Computed values

compound & space group & system & functional & remark & result \\
\hline
freestanding ZnO thin film with (10$\bar{1}$0) orientation and 6 cation layers derived from the wurtzite structure (P63mc) & - & at -2% biaxial strain, bare & r2SCAN+rVV10 & not checked against measurements & cation interlayer distance d_1,2, counted from the surface and averaged over the two sides of the slab 2.776 Å; cation interlayer distance d_2,3, counted from the surface and averaged over the two sides of the slab 2.851 Å; cation interlayer distance d_3,4, counted from the surface and averaged over the two sides of the slab 2.859 Å \\
interstitial hydrogen near the Si$_{4}$O$_{5}$N$_{2}$/Si(001) heterointerface & - & 5.5 Å into the Si from interface 1, bonded to 2 Si at charge +1, bonded to 1 Si at charge -1, Fermi level at the VBM of Si, against H2 molecules & HISS & one site in one model; its depth differs with its charge; not checked against measurements & formation energy of the defect with charge q = -1 2.75 eV \\
a-Ga$_{2}$O$_{3}$ & - & O atom (bonded to 3 Ga; 3.69 Å from the defect) (the higher in coupling of 2 such) at interstitial H (charge -1; as H on metal; nearest metals Ga at 1.5 Å, Ga at 2.9 Å, Ga at 2.9 Å, Ga at 3.0 Å and Ga at 3.3 Å) & HSE06 on r2SCAN geometries & such values missed their lab check; a learned potential made the glass; usually not the lowest form at this charge & ¹⁷O C_Q 6.25 MHz \\
dehydrated amorphous SiO$_{2}$ with strained, exposed Si sites and 1.4 free OH/nm² & - & O atom (bonded to C and Si, and to Si of the surface; O-C 1.43 Å, O-Si 1.85 Å, O-surface Si 1.87 Å) of intact adsorbed Si(nPr)(OMe)3, coverage 0.69 per nm² & PBEsol ΔSCF on r2SCAN+rVV10 geometries & its lab check passed, but had no case like this; one small patch, and a learned potential made the glass; the surface is metastable, as it has a lower form & O 1s XPS peak position on a binding-energy scale zeroed at the adsorbate-free surface's vacuum level and calibrated with one measured line 539.07 eV; ΔE$_{B}$(O 1s) relative to the substrate line 0.90 eV \\
bixbyite indium oxide & - & Mn$_\text{In}$ center, charge 0, spin 2, on the In site with 6 O at a mean 2.19 Å, about C2 symmetry, nucleus: In with 6 O at 2.10 to 2.23 Å, 3.87 Å from the atom with the most spin, mean of 2 alike & DD-PBE0 on HSE06 geometries & - & spin-up minus spin-down electron count in the atom's Voronoi cell 0.002 electrons \\
SiH$_{2}$Cl$_{2}$(ads) → SiH$_{2}$Cl(ads) + Cl(ads) on TiSi$_{2}$(111) (C54 phase, Si termination, Br precoverage 8.8 nm⁻²) & - & 1.36 nm² cell & RPBE//rev-vdW-DF2 & the surface itself rearranges; an adsorbed state may be short-lived; the layer has a lower arrangement that the search missed; counts from the reactant's rearranged layer; the top may be too high, as its layer is in a higher form than the reactant's; the search may have missed a lower arrangement of the layer; may include a further rebuilding of the surface; the layer is metastable; only an estimate, as no saddle converged & reverse reaction barrier with respect to separately adsorbed products 2.54 eV \\
Ru & P63/mmc & interstitial P, under 1 bar each of PH3 and H2, if no compound forms & r2SCAN+rVV10 on rescaled r2SCAN geometries & not checked against measurements; the small cell strains the interstitial, raising its energy & log10 of the equilibrium concentration of dissolved P in atoms per host atom at 100 °C -43.8; log10 of the equilibrium concentration of dissolved P in atoms per host atom at 400 °C -24.2; log10 of the equilibrium concentration of dissolved P in atoms per host atom at 800 °C -14.9 \\
two-atom system of uncharged H and Ni in free space & - & lowest electronic state found, relative to the separate atoms & scalar-relativistic r2SCAN & not checked against measurements & pair potential V(r) at r = 0.05 Å 5570.4 eV; pair potential V(r) at r = 0.07 Å 3514.3 eV; pair potential V(r) at r = 0.1 Å 2074.0 eV; pair potential V(r) at r = 0.125 Å 1459.6 eV; pair potential V(r) at r = 0.15 Å 1078.1 eV; pair potential V(r) at r = 0.2 Å 636.7 eV \\
aniline adsorbed on Si(100)-(2×1), with one F on each dimer atom & - & coverage 0.85 per nm², intact & HSE06-D3//r2SCAN+rVV10 & not checked against measurements & adsorption energy (negative if bound) -0.51 eV \\
the gas-phase ion-pair formation e⁻ + SiMe2(SiMe3) → SiMe2⁻ + SiMe3⁺ + e⁻ & - & - & CCSD(T)//ωB97X-D3(BJ) & not checked against measurements & thermochemical reaction threshold ΔE(0 K) 8.16 eV \\
gaseous FeI(CO)2 & - & name: dicarbonyliodoiron & B2GP-PLYP-D3(BJ)//ωB97X-D3(BJ) & not checked against measurements & vertical ionization potential 8.21 eV; IE_ad 7.85 eV; adiabatic electron affinity (EA_a) 1.99 eV \\
a-InGaZnO$_{4}$ (cooling rate 3 K/ps) & - & O atom (bonded to 2 In and 1 Ga; to 2 In, 1 Ga and 1 Zn without the defect; 2.71 Å from the defect) at an O vacancy (charge 0; the missing O was bonded to 3 In and 1 Zn; nearest metals In at 1.4 Å, In at 2.0 Å, In at 2.7 Å, Zn at 2.7 Å and Ga at 3.1 Å) & HSE06 on r2SCAN geometries & such values missed their lab check; a learned potential made the glass; it may ionize in a larger cell & ¹⁷O C_Q 3.14 MHz \\
Pt (111), bare & - & HfCl4 adsorbed on a full inhibitor layer of acetic acid (bound by AcOH → C2H3O2* + ½ H2; 7.2 per nm²), 1.67 nm² cell & rev-vdW-DF2//r2SCAN+rVV10 & not checked against measurements & molecular adsorption energy (negative if bound) -0.28 eV \\
gaseous TeH(iPr) & - & name: hydrido(isopropyl)tellurium & binary-encounter-Bethe (BEB) theory on Hartree-Fock orbitals with an ωB97M-V threshold & not checked against measurements & electron collisional ionisation rate coefficient in a Maxwellian plasma with kT_e = 2 eV 8.3e-16 m³/s; electron collisional ionisation rate coefficient in a Maxwellian plasma with kT_e = 3 eV 4.9e-15 m³/s; electron collisional ionisation rate coefficient in a Maxwellian plasma with kT_e = 5 eV 2.5e-14 m³/s; electron collisional ionisation rate coefficient in a Maxwellian plasma with kT_e = 10 eV 1.1e-13 m³/s \\
Ta & Im-3m & randomly placed Si atoms on Ta sites, 3.0 per 100 lattice sites & r2SCAN on PBEsol geometries & - & approximate relative contribution of tantalum to the PDOS at E$_{F}$ 100 %; approximate relative contribution of silicon to the PDOS at E$_{F}$ 0.0 % \\
Y,Si-codoped polar orthorhombic (Pca2_1) HfO$_{2}$ with Y on 6.25% and Si on 3.12% of the cation sites and compensating vacancies on 1.56% of the O sites & - & stress-free, one quasi-random Hf29Y2SiO63 cell & DFT-r2SCAN & not checked against measurements & computed energy gap (counting any defect levels) 4.52 eV \\
SiO$_{2}$ on 4H-SiC(0001) and (000-1) & - & added N atom (bonded to 1 C at 1.28 Å and 1 Si at 1.67 Å with an angle of 126°; 4.2 Å into the 4H-SiC from the interface at the Si face (0001) of 4H-SiC) at a C vacancy with 3 N in place of 3 Si beside it (charge -3; 3.8 Å into the 4H-SiC from the interface at the Si face (0001) of 4H-SiC) in a stack & DFT-HSE06 & one small model of the interface; includes a wider rearrangement of the stack; atoms move off their sites & net charge on N from ground-state IAO population analysis -0.68 e \\
gaseous TaCl4(NHMe) & - & name: tetrachloro(methylamido)tantalum & ωB97X-D3(BJ) & - & widest Cl–Ta–N angle 118 degrees \\
Mo(C$_{6}$H$_{6}$) adsorbed on Mo(110) with a precoverage of 4.5 CN nm⁻² & - & 1.12 nm² cell & rev-vdW-DF2 & this method missed its lab check on clean surfaces; the layer rearranges into a higher form than its reference, and a lower one may exist & energy of formation from Mo(s), CH$_{4}$(g) and H$_{2}$(g) 4.59 eV \\
A15 V$_{3}$Ir & - & r2SCAN structure & DFT-r2SCAN & - & ballistic conductance per unit area across the (001) plane 0.537 ×10¹⁵ S/m²; ballistic conductance per unit area across the (110) plane 0.533 ×10¹⁵ S/m²; ballistic conductance per unit area across the (111) plane 0.550 ×10¹⁵ S/m² \\
the reaction CH2CNHC* → CH2CNC* + H* on Ni(111) & - & - & rev-vdW-DF2 & not checked against measurements & energy change of the surface reaction, each species adsorbed on its own -0.05 eV \\
gaseous OPh⁻ & - & anion of: phenoxyl radical & ωB97M-V//ωB97X-D3(BJ) & - & ground-state multiplicity 1 \\
MoO$_{2}$Cl$_{2}$* → MoO$_{2}$Cl* + Cl* on O-precovered, Si-terminated tetragonal MoSi$_{2}$(112) (7.3 O/nm²) & - & 1.24 nm² cell & rev-vdW-DF2 & this method missed its lab check on clean surfaces' barriers; the surface itself rearranges; an adsorbed state may be short-lived; it may split as it lands; the layer has a lower arrangement that the search missed; may include a further rebuilding of the surface & forward activation barrier from the adsorbed reactant 0.15 eV \\
cuprite (cuprous oxide) & - & Na$_\text{i}$ center & DFT-r2SCAN & - & distance between Na and its nearest neighbor O in the +1 charge state 2.23 Å \\
N-doped GaAs (F-43m, 3.4×10²⁰ cm⁻³, 1.56% of As sites substituted) & - & periodic array of neutral dopants, at the undoped r2SCAN lattice, site symmetry -43m & DFT-r2SCAN & not checked against measurements & average bond length around N 2.083 Å; distance of N from the ideal lattice position 0.00 Å; mean radius R$_{1}$ of the replaced atom's first coordination shell in the dopant-free host 2.454 Å \\
surface reaction AlF(ads) + H(ads) → Al(ads) + HF(ads) on Al/Ni-terminated NiAl(110) & - & - & r2SCAN+rVV10//rev-vdW-DF2 & the same calculation in rev-vdW-DF2 missed its lab check; no saddle was found on the path; the top lies below the separated reactants or products & energy barrier of the proposed pathway from the isolated adsorbed reactants 2.68 eV \\
one Zn atom on free-standing monolayer 1H-WSe2 with two neighbouring empty Se columns & - & - & rev-vdW-DF2 on r2SCAN+rVV10 geometries & not checked against measurements & out-of-plane migration barrier through the layer from the landing site 1.13 eV \\
a single Ir adatom at an A step (with a square microfacet), with Zn in every second site of its edge, of Ir(111) & - & - & transition-state theory on RPBE with r2SCAN+rVV10's prefactor & the same calculation in r2SCAN+rVV10 missed its lab check on barriers; the adatom is metastable, as it's lower once it enters or rearranges the surface; the added element's arrangement is assumed; the prefactor is assumed, and may be tenfold off; only a scale, as the barrier is under 3 kT & interlayer mass-transport rate per path, exchange mechanism, downward, at 250 °C 2.8e+11 s⁻¹; interlayer mass-transport rate per path, exchange mechanism, downward, at 400 °C 4.6e+11 s⁻¹ \\
polar tetragonal (P4mm) PbTiO$_{3}$(001) slab between the (001) faces of two short-circuited platinum electrodes & - & 17 cation planes thick, ending in PbO, at -1% biaxial strain, fcc Pt strained to fit the film, abrupt single-domain model, planes counted from the interface that the polarization points away from & r2SCAN+rVV10 & not checked against measurements & mean net Bader charge on the cations of cation layer 7 1.43 e; mean net Bader charge on the cations of cation layer 8 2.28 e; mean net Bader charge on the cations of cation layer 9 1.43 e; mean net Bader charge on the cations of cation layer 10 2.28 e; mean net Bader charge on the cations of cation layer 11 1.43 e; mean net Bader charge on the cations of cation layer 12 2.28 e \\
clean (100)-oriented tungsten surface & - & one impact of a neutral 15 eV He atom, incident along the normal, on a line that passes 1.81 Å from W at the top and 1.89 Å from W at the top, slab at 0 K, depths below the host's highest atom, negative above it & r2SCAN molecular dynamics & one trajectory, not a mean & potential energy change at 16.3 fs 7.99 eV; potential energy change at 19.9 fs 7.39 eV; potential energy change at 46.5 fs 11.92 eV; potential energy change at 56.4 fs 11.91 eV; potential energy change at 124.6 fs 10.01 eV; potential energy change at 195.7 fs 8.40 eV \\
V_O + N near the interface of a-Al$_{2}$O$_{3}$ on a-InGaZnO$_{4}$ & - & 1.6 Å into the amorphous InGaZnO4 from interface 2 & DFT-HSE06 & one site in one model & net spin magnetic moment in charge state 0 1 Bohr magnetons; nearest-neighbour distance of the N atom (N–Zn), q = 0 1.887 Å; partial charge of the nitrogen atom from intrinsic atomic orbitals, charge state 0 -1.05 e; peak single-atom spin from Hirshfeld population analysis, on N, in the 0 charge state 0.74 Bohr magnetons \\
AlN(10-10), with one NH2 on each top Al and one H on each top N & - & band of the Al-N stretch of NH2 bonded to Al (mixed with the motion of the slab's own bonds; the lower in wavenumber of 2 such; 2 modes per cell) at the reacting site before the step N-H* + Hf(NMe2)4 → N-Hf(NMe2)3* + HNMe2, 0.9 nm² cell & r2SCAN+rVV10 & not checked against measurements & IR intensity per cell with the field normal to the surface 1.5 km/mol \\